Computed values

formula, case, functional, remark, result
"Pca2₁ HfO2 with 6.25% Sc on cation sites, compensated by vacancies on 1.56% of O sites", "film orientation (111), biaxial strain +2%, alloy model: one Hf30Sc2O63 SQS, domain state: single, tensor axes: 1 = long axis, 3 = P direction from the fluorite reference", GGA-PBEsol, not checked against measurements, stiffness matrix element C11 304 GPa; stiffness matrix element C22 368 GPa; stiffness matrix element C33 373 GPa; stiffness matrix element C23 114 GPa; stiffness matrix element C13 84 GPa; stiffness matrix element C12 111 GPa
Ti-doped polar orthorhombic HfO2 (Pca2₁) with Ti on 6.25% of cation sites, "cell and ions relaxed to zero stress, single Hf30Ti2O64 SQS cell, single-domain state, 1 along the long axis, 3 along P measured from the fluorite phase", GGA-PBEsol, not checked against measurements, stiffness matrix element C11 363 GPa; stiffness matrix element C22 390 GPa; stiffness matrix element C33 383 GPa; stiffness matrix element C23 124 GPa; stiffness matrix element C13 103 GPa; stiffness matrix element C12 137 GPa
"Y-doped ferroelectric HfO2 (Pca21, 6.25% cation substitution, 1.56% of O sites vacant for charge compensation) with dopants filling adjacent (001) cation planes one after another", "zero stress, Hf30Y2O63 supercell, single domain, axis 1 ∥ long axis, axis 3 ∥ P (fluorite reference)", GGA-PBEsol, not checked against measurements, stiffness matrix element C11 377 GPa; stiffness matrix element C22 383 GPa; stiffness matrix element C33 374 GPa; stiffness matrix element C23 128 GPa; stiffness matrix element C13 117 GPa; stiffness matrix element C12 151 GPa
Lu-doped wurtzite AlN with Lu on 16.7% of cation sites, "(0001) thin film under -1% biaxial strain, one quasirandom Al40Lu8N48 supercell, monodomain state", GGA-PBEsol, not checked against measurements, stiffness matrix element C11 325 GPa; stiffness matrix element C12 147 GPa; stiffness matrix element C13 123 GPa; stiffness matrix element C33 289 GPa; stiffness matrix element C44 89 GPa
"wurtzite AlN with B on 8.33% of the cation sites, with the dopants confined to every second basal plane", "stress-free, Al44B4N48 cell, single domain", r²SCAN, not checked against measurements, stiffness matrix element C11 419 GPa; stiffness matrix element C12 142 GPa; stiffness matrix element C13 110 GPa; stiffness matrix element C33 398 GPa; stiffness matrix element C44 128 GPa
wurtzite AlN with In on 8.33% of the cation sites, "(0001) film at 0% biaxial strain, one quasi-random Al44In4N48 cell, single domain", GGA-PBEsol, not checked against measurements, stiffness matrix element C11 358 GPa; stiffness matrix element C12 133 GPa; stiffness matrix element C13 105 GPa; stiffness matrix element C33 345 GPa; stiffness matrix element C44 103 GPa
polar orthorhombic (Pca21) ZrO2 with Sc on 6.25% of the cation sites and compensating vacancies on 1.56% of the O sites, "(111) film at +1% biaxial strain, one quasi-random Zr30Sc2O63 cell, single domain, axis 1 the long one and 3 along the polarization as counted from fluorite", GGA-PBEsol, not checked against measurements, stiffness matrix element C11 325 GPa; stiffness matrix element C22 361 GPa; stiffness matrix element C33 364 GPa; stiffness matrix element C23 121 GPa; stiffness matrix element C13 99 GPa; stiffness matrix element C12 128 GPa
wurtzite GaN carrying Mg on the cation sublattice at 8.33% site occupancy and O on the anion sublattice at 8.33% site occupancy, "unstressed single-domain crystal, disorder represented by a single Ga44Mg4N44O4 quasirandom cell", DFT-LDA, not checked against measurements, stiffness matrix element C11 341 GPa; stiffness matrix element C12 135 GPa; stiffness matrix element C13 101 GPa; stiffness matrix element C33 371 GPa; stiffness matrix element C44 88 GPa
polar orthorhombic (Pca21) Hf0.5Zr0.5O2 with Ge on 6.25% of the cation sites, "(001) film at 0% biaxial strain, one quasi-random Hf15Zr15Ge2O64 cell, single domain, axis 1 the long one and 3 along the polarization as counted from fluorite", r²SCAN+rVV10, not checked against measurements, stiffness matrix element C11 316 GPa; stiffness matrix element C22 387 GPa; stiffness matrix element C33 390 GPa; stiffness matrix element C23 133 GPa; stiffness matrix element C13 95 GPa; stiffness matrix element C12 122 GPa
polar orthorhombic (Pca21) HfO2, "(001) film at +3% biaxial strain, single domain, axis 1 the long one and 3 along the polarization as counted from fluorite", DFT-LDA, not checked against measurements, stiffness matrix element C11 255 GPa; stiffness matrix element C22 375 GPa; stiffness matrix element C33 347 GPa; stiffness matrix element C23 109 GPa; stiffness matrix element C13 75 GPa; stiffness matrix element C12 70 GPa
polar orthorhombic (Pca21) ZrO2 with La on 6.25% of the cation sites and compensating vacancies on 1.56% of the O sites, "(001) film at -1% biaxial strain, one quasi-random Zr30La2O63 cell, single domain, axis 1 the long one and 3 along the polarization as counted from fluorite", r²SCAN+rVV10, not checked against measurements, stiffness matrix element C11 375 GPa; stiffness matrix element C22 353 GPa; stiffness matrix element C33 367 GPa; stiffness matrix element C23 129 GPa; stiffness matrix element C13 121 GPa; stiffness matrix element C12 156 GPa
wz-AlN:La (16.7 at.% of cations) with La in unbroken [0001] columns, "σ = 0, Al40La8N48 supercell, monodomain", r²SCAN, not checked against measurements, stiffness matrix element C11 290 GPa; stiffness matrix element C12 131 GPa; stiffness matrix element C13 94 GPa; stiffness matrix element C33 361 GPa; stiffness matrix element C44 83 GPa
Mg-doped wurtzite BeO with Mg on 25% of cation sites, "unstressed single-domain crystal, disorder represented by a single Be36Mg12O48 quasirandom cell", r²SCAN+rVV10, not checked against measurements, stiffness matrix element C11 334 GPa; stiffness matrix element C12 130 GPa; stiffness matrix element C13 118 GPa; stiffness matrix element C33 314 GPa; stiffness matrix element C44 107 GPa
wurtzite AlN with B on 8.33% of the cation sites and La on 8.33% of the cation sites, "stress-free, one quasi-random Al40B4La4N48 cell, single domain", HSE, not checked against measurements, stiffness matrix element C11 306 GPa; stiffness matrix element C12 120 GPa; stiffness matrix element C13 119 GPa; stiffness matrix element C33 323 GPa; stiffness matrix element C44 96 GPa
Sn-doped polar orthorhombic HfO2 (Pca2₁) with Sn on 6.25% of cation sites, "film orientation (111), biaxial strain +2%, alloy model: one Hf30Sn2O64 SQS, domain state: single, tensor axes: 1 = long axis, 3 = P direction from the fluorite reference", GGA-PBEsol, not checked against measurements, stiffness matrix element C11 251 GPa; stiffness matrix element C22 365 GPa; stiffness matrix element C33 361 GPa; stiffness matrix element C23 106 GPa; stiffness matrix element C13 57 GPa; stiffness matrix element C12 88 GPa
wurtzite-type AlN containing Hf at 6.25% of cation sites and charge-balancing cation vacancies at 2.08% of cation sites, "(0001) thin film under +1% biaxial strain, one quasirandom Al44Hf3N48 supercell, monodomain state", GGA-PBEsol, not checked against measurements, stiffness matrix element C11 329 GPa; stiffness matrix element C12 123 GPa; stiffness matrix element C13 108 GPa; stiffness matrix element C33 268 GPa; stiffness matrix element C44 106 GPa
"Pca2₁ HfO2 with 6.25% Cr on cation sites, compensated by vacancies on 1.56% of O sites", "cell and ions relaxed to zero stress, single Hf30Cr2O63 SQS cell, single-domain state, 1 along the long axis, 3 along P measured from the fluorite phase", r²SCAN+rVV10, not checked against measurements, stiffness matrix element C11 376 GPa; stiffness matrix element C22 402 GPa; stiffness matrix element C33 384 GPa; stiffness matrix element C23 132 GPa; stiffness matrix element C13 113 GPa; stiffness matrix element C12 150 GPa
"wz-AlN:Ca,Zr with 8.33% Ca and 8.33% Zr as percentages of all cation sites", "(0001) thin film under -2% biaxial strain, one quasirandom Al40Ca4Zr4N48 supercell, monodomain state", r²SCAN, not checked against measurements, stiffness matrix element C11 351 GPa; stiffness matrix element C12 156 GPa; stiffness matrix element C13 120 GPa; stiffness matrix element C33 335 GPa; stiffness matrix element C44 89 GPa
wurtzite Al0.67Sc0.33N with Ca on 8.33% of the cation sites and Si on 8.33% of the cation sites, "stress-free, one quasi-random Al24Sc16Si4Ca4N48 cell, single domain", DFT-LDA, not checked against measurements, stiffness matrix element C11 274 GPa; stiffness matrix element C12 151 GPa; stiffness matrix element C13 135 GPa; stiffness matrix element C33 167 GPa; stiffness matrix element C44 93 GPa
wurtzite GaN with O on 6.25% of the anion sites and compensating vacancies on 2.08% of the cation sites, "stress-free, Ga47N45O3 cell, single domain", GGA-PBEsol, not checked against measurements, stiffness matrix element C11 327 GPa; stiffness matrix element C12 122 GPa; stiffness matrix element C13 89 GPa; stiffness matrix element C33 359 GPa; stiffness matrix element C44 86 GPa
wurtzite Al0.67Sc0.33N with Ti on 2.08% of the cation sites and C on 2.08% of the anion sites, "stress-free, one quasi-random Al31Sc16TiCN47 cell, single domain", HSE, not checked against measurements, stiffness matrix element C11 314 GPa; stiffness matrix element C12 151 GPa; stiffness matrix element C13 134 GPa; stiffness matrix element C33 201 GPa; stiffness matrix element C44 107 GPa
wurtzite AlN with Mg on 4.17% of the cation sites and Sn on 4.17% of the cation sites, "stress-free, one quasi-random Al44Mg2Sn2N48 cell, single domain", GGA-PBEsol, not checked against measurements, stiffness matrix element C11 360 GPa; stiffness matrix element C12 132 GPa; stiffness matrix element C13 105 GPa; stiffness matrix element C33 336 GPa; stiffness matrix element C44 105 GPa
"wz-AlN:Ca,Si with 25% Ca and 25% Si as percentages of all cation sites", "unstressed single-domain crystal, disorder represented by a single Al24Ca12Si12N48 quasirandom cell", DFT-LDA, not checked against measurements, stiffness matrix element C11 264 GPa; stiffness matrix element C12 124 GPa; stiffness matrix element C13 113 GPa; stiffness matrix element C33 262 GPa; stiffness matrix element C44 84 GPa
Ti-doped polar orthorhombic ZrO2 (Pca2₁) with Ti on 12.5% of cation sites, "film orientation (111), biaxial strain -2%, alloy model: one Zr28Ti4O64 SQS, domain state: single, tensor axes: 1 = long axis, 3 = P direction from the fluorite reference", GGA-PBEsol, not checked against measurements, stiffness matrix element C11 387 GPa; stiffness matrix element C22 377 GPa; stiffness matrix element C33 353 GPa; stiffness matrix element C23 124 GPa; stiffness matrix element C13 117 GPa; stiffness matrix element C12 160 GPa
Sc-doped wurtzite AlN with Sc on 16.7% of cation sites, "(0001) thin film under -1% biaxial strain, one quasirandom Al40Sc8N48 supercell, monodomain state", DFT-LDA, not checked against measurements, stiffness matrix element C11 358 GPa; stiffness matrix element C12 162 GPa; stiffness matrix element C13 134 GPa; stiffness matrix element C33 298 GPa; stiffness matrix element C44 99 GPa
wurtzite AlN with Ca on 33.3% of the cation sites and Ta on 16.7% of the cation sites, "stress-free, one quasi-random Al24Ca16Ta8N48 cell, single domain", GGA-PBEsol, not checked against measurements, stiffness matrix element C11 187 GPa; stiffness matrix element C12 109 GPa; stiffness matrix element C13 91 GPa; stiffness matrix element C33 119 GPa; stiffness matrix element C44 66 GPa
La-doped wurtzite Al0.67Sc0.33N with La on 16.7% of cation sites, "(0001) thin film under -3% biaxial strain, one quasirandom Al24Sc16La8N48 supercell, monodomain state", r²SCAN, not checked against measurements, stiffness matrix element C11 186 GPa; stiffness matrix element C12 124 GPa; stiffness matrix element C13 101 GPa; stiffness matrix element C33 217 GPa; stiffness matrix element C44 39 GPa
B-doped wurtzite GaN with B on 6.25% of cation sites, "unstressed single-domain crystal, disorder represented by a single Ga45B3N48 quasirandom cell", r²SCAN+rVV10, not checked against measurements, stiffness matrix element C11 379 GPa; stiffness matrix element C12 139 GPa; stiffness matrix element C13 101 GPa; stiffness matrix element C33 418 GPa; stiffness matrix element C44 102 GPa
"HfO2 (polar orthorhombic, No. 29) doped with Y and Nb on 6.25% and 6.25% of the cation sites respectively", "cell and ions relaxed to zero stress, single Hf28Y2Nb2O64 SQS cell, single-domain state, 1 along the long axis, 3 along P measured from the fluorite phase", GGA-PBEsol, not checked against measurements, stiffness matrix element C11 374 GPa; stiffness matrix element C22 388 GPa; stiffness matrix element C33 377 GPa; stiffness matrix element C23 129 GPa; stiffness matrix element C13 114 GPa; stiffness matrix element C12 147 GPa
wurtzite ZnO doped with Li on 8.33% of cation sites and charge-compensated by vacancies on 4.17% of the O sites, "unstressed single-domain crystal, disorder represented by a single Zn44Li4O46 quasirandom cell", DFT-LDA, not checked against measurements, stiffness matrix element C11 184 GPa; stiffness matrix element C12 113 GPa; stiffness matrix element C13 102 GPa; stiffness matrix element C33 200 GPa; stiffness matrix element C44 32 GPa
wurtzite Al0.67Sc0.33N carrying Be on the cation sublattice at 8.33% site occupancy and O on the anion sublattice at 8.33% site occupancy, "unstressed single-domain crystal, disorder represented by a single Al28Sc16Be4N44O4 quasirandom cell", r²SCAN+rVV10, not checked against measurements, stiffness matrix element C11 277 GPa; stiffness matrix element C12 133 GPa; stiffness matrix element C13 113 GPa; stiffness matrix element C33 193 GPa; stiffness matrix element C44 95 GPa
"ZrO2 (polar orthorhombic, No. 29) doped with Y and Ta on 12.5% and 12.5% of the cation sites respectively", "cell and ions relaxed to zero stress, single Zr24Y4Ta4O64 SQS cell, single-domain state, 1 along the long axis, 3 along P measured from the fluorite phase", GGA-PBEsol, not checked against measurements, stiffness matrix element C11 334 GPa; stiffness matrix element C22 362 GPa; stiffness matrix element C33 345 GPa; stiffness matrix element C23 122 GPa; stiffness matrix element C13 103 GPa; stiffness matrix element C12 135 GPa